We ran r2SCAN on Fr2AgInCl6 (Fm-3m) and found that its formation energy per atom is -1.66 eV per atom.
When half-Heusler TiPtGe (No. 216) is calculated with GW (G0W0@HSE06), the theoretical direct band gap is 2.360 eV.
When B2 LuZn (Pm-3m) is calculated with LDA+SOC, the electronic DOS in a window of about ±0.2 eV centered on the Fermi energy is 0.943 states/eV per atom and the Fermi velocity averaged over the Fermi surface is 3.349 10⁵ m/s.
When ScIn2N3 (P3m1) (+2% biaxial strain in the (0001) plane, other dimensions held) is calculated with PET-MAD-S 1.6 (machine-learned potential), the E<sub>strain</sub> is 11.87 meV atom⁻¹ and the average in-plane stress (σ<sub>xx</sub> + σ<sub>yy</sub>)/2 (tensile > 0) is 5.975 GPa.
We ran PBEsol on NbO (Pm-3m) (+1% biaxial strain in the (110) plane) and found that its electronic DOS in a window of about ±0.2 eV centered on the Fermi energy is 0.384 states/eV per atom, its E<sub>strain</sub> is 3.729 meV atom⁻¹ and its average in-plane stress (σ<sub>xx</sub> + σ<sub>yy</sub>)/2 (tensile > 0) is 4.812 GPa.
When stannite Ag<sub>2</sub>ZnSnTe<sub>4</sub> is calculated with HSE06, the theoretical direct band gap is 0.464 eV and the hole effective mass (harmonic mean over directions) is 0.153 mₑ.
When δ-Al<sub>3</sub>Ni<sub>2</sub> (-3% uniaxial strain along [11-20]) is calculated with r2SCAN, the lowest optical-branch frequency at the BZ center (negative for an imaginary mode) is 207.5 cm^-1.
We ran MACE-MPA-0 (machine-learned potential) on HfNi<sub>4</sub>Au (No. 216) and found that its polycrystalline longitudinal elastic wave velocity v<sub>l</sub> is 4.986 km s⁻¹, its polycrystalline shear wave velocity is 2.610 km s⁻¹ and its Debye temperature Θ<sub>D</sub> from the average sound velocity is 366.5 K.
We ran HSE06 on Ag<sub>2</sub>CdSiSeTe<sub>3</sub> (No. 8) (-2.4% biaxial strain in the (100) plane) and found that its cell volume per atom is 29.4 A^3/atom.
We ran HSE06 on ordered In<sub>0.5</sub>Ga<sub>0.25</sub>Al<sub>0.25</sub>As<sub>0.75</sub>P<sub>0.25</sub> (No. 8) (-1% biaxial strain in the (001) plane) and found that its length of lattice vector a is 13.55 angstrom, its unit-cell edge length b is 4.086 angstrom, its cell parameter along the c axis is 7.200 angstrom, its crystallographic density D<sub>x</sub> is 4.916 g/cm^3, its mean nearest-neighbour distance is 2.453 angstrom and its d<sub>min</sub>(In–first shell) is 2.537 angstrom.
We ran AM05 on ZrNb<sub>3</sub>C<sub>4</sub> (No. 47) and found that its electronic DOS in a window of about ±0.2 eV centered on the Fermi energy is 0.356 states/eV per atom.
When AlNiP (No. 187) (on the lattice of MgNiP) is calculated with LDA, the net spin moment is 0.00 μB/atom.
We ran r2SCAN on ScInAlN<sub>3</sub> (No. 156) (-2.25% uniaxial strain along [1-100]) (remark: without LO-TO splitting) and found that its highest phonon wavenumber at q = 0 (without LO–TO splitting) is 696 cm^-1.
We ran rVV10 on AuCOBr (Pmn21) (on the lattice of CuCOBr) (remark: without LO-TO splitting) and found that its highest phonon wavenumber at q = 0 (without LO–TO splitting) is 2036 cm^-1.
We ran r2SCAN on MgCdHgTe3 (Cm) and found that its lowest optical-branch frequency at the BZ center (negative for an imaginary mode) is 27.13 cm^-1, its directionally averaged lattice thermal conductivity κ<sub>L</sub> at room temperature is 1.559 W/(m·K) and its isotopically pure lattice thermal conductivity κ<sub>pure</sub> at room temperature, averaged over x, y and z is 1.569 W/(m·K).
We ran LDA on NaLi<sub>2</sub>Se<sub>9</sub> (No. 44) and found that its electronic DOS in a window of about ±0.4 eV centered on the Fermi energy is 0.274 states/eV per atom.
When AuSbTe (No. 15) is calculated with PBEsol, the bulk modulus B<sub>0</sub> is 38 GPa.
When ordered Ga<sub>0.8</sub>Al<sub>0.2</sub>P<sub>0.6</sub>As<sub>0.4</sub> (No. 160) is calculated with PBEsol, the bulk modulus B<sub>0</sub> is 79 GPa.
We ran PET-MAD-S 1.6 (machine-learned potential) on ScSeF (No. 129) and found that its formation energy per atom is -2.85 eV per atom.
We ran HISS on Al<sub>2</sub>STe<sub>2</sub> (No. 44) and found that its CBM effective mass is 0.35 mₑ.
We ran PBEsol+D3(BJ) on gamma-Ge<sub>3</sub>N<sub>4</sub> (No. 227) (-1.5% uniaxial strain along [111]) and found that its cell volume per atom is 9.7 A^3/atom.
We ran r2SCAN on Zr<sub>3</sub>SiSe (No. 63) (+2.4% biaxial strain in the (001) plane, other dimensions held) (remark: without LO-TO splitting) and found that its highest phonon wavenumber at q = 0 (without LO–TO splitting) is 335 cm^-1.
When ordered LaTa<sub>0.5</sub>Nb<sub>1.5</sub>Ru<sub>2</sub> (No. 21) is calculated with r2SCAN, the electronic DOS in a window of about ±0.2 eV centered on the Fermi energy is 0.758 states/eV per atom.
When PbTe<sub>2</sub> (No. 140) is calculated with HSE06, the cell volume per atom is 33.3 A^3/atom.
When BaSrBiTaO<sub>6</sub> (No. 8) is calculated with r2SCAN, the formation energy per atom is -2.76 eV per atom.
When InB3AsPSb2 (P1) is calculated with SOGGA11, the formation energy per atom is 0.27 eV per atom.
When HfGe<sub>3</sub>O<sub>8</sub> (No. 10) is calculated with r2SCAN (remark: without LO-TO splitting), the highest phonon wavenumber at q = 0 (without LO–TO splitting) is 838 cm^-1.
We ran PBEsol+D4 on ordered Mg<sub>0.8</sub>Cd<sub>0.2</sub>Se (No. 160) and found that its CBM effective mass is 0.16 mₑ.
When In<sub>2</sub>BNP<sub>2</sub> (No. 8) is calculated with PET-MAD-S 1.6 (machine-learned potential), the bulk modulus B<sub>0</sub> is 103 GPa.
We ran LDA on GaAl6As7 (R3m) and found that its formation energy per atom is -0.47 eV per atom.
When K2Li2ThS4 (C2/m) is calculated with optB86b-vdW (remark: doubtful), the CBM effective mass is 0.95 mₑ.
When Cr<sub>2</sub>Ir (No. 63) is calculated with HSE06, the cell volume per atom is 12.4 A^3/atom.